Simulation summary

When Hf4MnS8 [R-3m, #166] is calculated with DFT (r2SCAN), the abs(m_spin) on Mn (SOC) is 4.26 μB.
When manganese thiochromite (MnCr2S4) [C2/m, #12] is calculated with hybrid DFT (HSE06), the calculated Eg is 1.87 eV.
When PtFe2 [Immm, #71] is calculated with DFT (r2SCAN), the mean Bader atomic volume of iron is 10.9 Å3 and the mean Bader atomic volume of platinum is 18.4 Å3.
We ran DFT (r2SCAN) on nickel germanide (NiGe) [C2/m, #12] and found that its 3d-projected local density of states at the Fermi level per eV per nickel atom is 0.38, its 4s-projected local density of states at the Fermi level per eV per germanium atom is 0.055 and its 4p-projected local density of states at the Fermi level per eV per germanium atom is 0.22.
We ran DFT (r2SCAN) on Bi2Rb2O5 [P1, #1] and found that its shortest Bi–O bond length is 2.00 Å and its shortest Rb–O bond length is 2.73 Å.
When Ag5CuSc6 [Immm, #71] is calculated with DFT (r2SCAN), the mean Bader atomic volume of scandium is 12.1 Å3, the mean Bader atomic volume of copper is 24.2 Å3 and the mean Bader atomic volume of silver is 27.3 Å3.
When hexagonal Pd2As is calculated with DFT (r2SCAN), the G is 14.9 GPa, the elastic modulus is 43.4 GPa, the Poisson coefficient is 0.45, the crystallographic density Dx is 10.2 g/cm^3, the hydrostatic bulk modulus is 151 GPa and the universal anisotropy index A^U is 0.64. Experiment gives Pd2As (P-62m) a density of 10.44 g/cm³ (β, Fe2P type (C22), X-ray density).
We ran DFT (r2SCAN) on Pt7LaSb2P2 [I4/mmm, #139] and found that its unscreened free-carrier plasma energy ħω_p is 3.98 eV, its lowest principal unscreened plasma frequency is 3.41 eV, its lowest plasmon energy is 15.71 eV, its −ε′/ε″ (633 nm) is 0.11, its αs (opaque sample) is 39 % and its daylight transmittance of a 10 nm film is 23 %.
We ran r²SCAN+rVV10 on C14H18Br4GeN2 [C2/m, #12] and found that its E_form is -0.17 eV/atom.
When ordered Ba0.25Sr0.75O [Cmmm, #65] is calculated with r²SCAN shifted to the HSE06 gap, the lowest photon energy with direct absorption coefficient α_dir ≥ 1 μm⁻¹ is 4.30 eV, the calculated absorption onset relative to the band gap is 0.13 eV, the lowest photon energy with direct absorption coefficient α_dir ≥ 10 μm⁻¹ is 4.99 eV, the α_dir(589 nm) is 0.00 per μm and the ideal solar cell efficiency for a 0.5 μm thick absorber with direct absorption only is 0.0 %.
We ran DFT (r2SCAN) on Sc2CoIO8 [Cmmm, #65] and found that its E_form is -1.96 eV/atom.
When Ba2Tb2Mn4O11 [Ibam] is calculated with hybrid DFT (HSE06) (remark: 4f moments left out), the magnitude of the largest Mn magnetic moment within atomic spheres is 3.26 μB.